GGA-PBEsol run on Cl diffusion along the Σ19 (331)[1-10] symmetric tilt grain boundary in fcc Cu (remark: the same calculation in r2SCAN missed its lab check) finished: Cl_Cu–V_Cu pair migration barrier along [1-10] = 0.84 eV, Cl_Cu–V_Cu pair migration barrier along [11-6] = 0.86 eV, energy barrier for Cl interstitial or interstitialcy migration along [1-10] = 0.22 eV, energy barrier for Cl interstitial or interstitialcy migration along [11-6] = 0.91 eV
r²SCAN run on Cl diffusion along the coincidence interface of Cu(111) with bcc Ta(110), commensurate 14:10 supercell, rotated 10.2°, with Ta strained 3.1%/-2.7% (remark: this method missed its lab check; an idealized interface) finished: Cl_Cu–V_Cu pair migration barrier along [-101] = 2.20 eV, Cl_Cu–V_Cu pair migration barrier along [1-21] = 2.20 eV, energy barrier for Cl interstitial or interstitialcy migration along [-101] = 1.77 eV, energy barrier for Cl interstitial or interstitialcy migration along [1-21] = 1.77 eV